Simulation summary

MoCdTeO6 in No. 113 by r²SCAN+rVV10 -> EST (hole) 0.55 eV, depth of the hole polaron level 1.55 eV
TlLiNaRbF6 in No. 4 by DFT-r2SCAN -> EST (hole) 1.89 eV, depth of the hole polaron level 4.41 eV
La3SbO7 in No. 63 by DFT-r2SCAN -> EST (hole) 0.58 eV, depth of the hole polaron level 2.13 eV
strontium oxide SrO in No. 194 by DFT-r2SCAN -> EST (hole) 0.53 eV, depth of the hole polaron level 1.68 eV
copper gallium aluminum oxide Cu2GaAlO4 in No. 164 by DFT-r2SCAN (remark: no self-trapped carrier was found) -> EST (hole) 0.00 eV
zirconium titanium oxide Zr2TiO6 in No. 136 by DFT-r2SCAN -> EST (hole) 0.32 eV, depth of the hole polaron level 1.42 eV
Sn2(AsO4)(PO4)(OH)2·2H2O in No. 1 by r²SCAN+rVV10 -> EST (hole) 1.25 eV, depth of the hole polaron level 2.96 eV, energy level above the VBM of a hole self-trapped on O 2.96 eV
Ca8Ga12O27 in No. 160 by DFT-r2SCAN -> EST (hole) 1.53 eV, depth of the hole polaron level 3.06 eV, energy level above the VBM of a hole self-trapped on O 3.06 eV
Al2Si2O7 in No. 62 by DFT-r2SCAN -> EST (hole) 0.83 eV, depth of the hole polaron level 2.26 eV, energy level above the VBM of a hole self-trapped on O 2.26 eV
TcCs2O3F3 in No. 156 by r²SCAN+rVV10 -> EST (hole) 0.98 eV, depth of the hole polaron level 2.73 eV
Li2GaAlO4 in R-3m by DFT-r2SCAN -> EST (hole) 0.86 eV, depth of the hole polaron level 2.41 eV
K2NiF4-type Ca2SiO4 by DFT-r2SCAN -> EST (hole) 0.42 eV, depth of the hole polaron level 1.40 eV
chalcopyrite CuAlS2 in I-42d by DFT-r2SCAN (remark: no self-trapped carrier was found) -> EST (hole) 0.00 eV
V3Sr5O12I in No. 176 by DFT-r2SCAN -> EST (hole) 0.12 eV, depth of the hole polaron level 1.55 eV
Sm4(HO2)(SeO3)4(OH)3·4H2O in No. 1 by r²SCAN+rVV10 -> EST (hole) 1.27 eV, depth of the hole polaron level 2.86 eV
VGaSi7O18 in No. 1 by r²SCAN+rVV10 -> EST (hole) 0.88 eV, depth of the hole polaron level 2.13 eV
Na4BeGaGe4O13H in No. 1 by DFT-r2SCAN -> EST (hole) 1.45 eV, depth of the hole polaron level 2.91 eV
Bi16Ge3Si9O49 in No. 1 by DFT-r2SCAN -> EST (hole) 1.52 eV, depth of the hole polaron level 3.09 eV
Sn(AsO4)(OH)·H2O in No. 2 by r²SCAN+rVV10 -> EST (hole) 1.29 eV, depth of the hole polaron level 2.91 eV, energy level above the VBM of a hole self-trapped on O 2.91 eV
anticotunnite Li2O by DFT-r2SCAN -> EST (hole) 0.62 eV, depth of the hole polaron level 1.99 eV
pseudobrookite-type Ti2MgO5 by DFT-r2SCAN -> EST (hole) 0.59 eV, depth of the hole polaron level 2.06 eV
Al2LiO2N in No. 36 by r²SCAN+rVV10 -> EST (hole) 0.05 eV, depth of the hole polaron level 0.72 eV
reidite (ZrSiO4) in No. 88 by DFT-r2SCAN -> EST (hole) 0.44 eV, depth of the hole polaron level 1.46 eV
Sm3Hf(HO2)(SeO4)4(OH)4·3H2O in P1 by r²SCAN+rVV10 -> EST (hole) 2.32 eV, depth of the hole polaron level 3.98 eV
HfLuO3Br in No. 14 by r²SCAN+rVV10 -> EST (hole) 0.44 eV, depth of the hole polaron level 1.48 eV
KSiH3S in No. 14 by r²SCAN+rVV10 -> EST (hole) 0.27 eV, depth of the hole polaron level 0.93 eV
Sr2AlNbO6 in Fm-3m by DFT-r2SCAN -> EST (hole) 0.22 eV, depth of the hole polaron level 1.02 eV
CuLiNaPO4 in No. 20 by DFT-r2SCAN -> EST (hole) 1.47 eV, depth of the hole polaron level 2.80 eV
Sn2NaRbO2F6 in No. 62 by DFT-r2SCAN -> EST (hole) 1.49 eV, depth of the hole polaron level 3.17 eV
SeO2 in Pna21 by r²SCAN+rVV10 -> EST (hole) 0.39 eV, depth of the hole polaron level 1.22 eV
BeB12H12 in No. 140 by r²SCAN+rVV10 -> EST (hole) 0.43 eV, depth of the hole polaron level 1.05 eV
PbSiTeO6 in No. 149 by DFT-r2SCAN (remark: no self-trapped carrier was found) -> EST (hole) 0.00 eV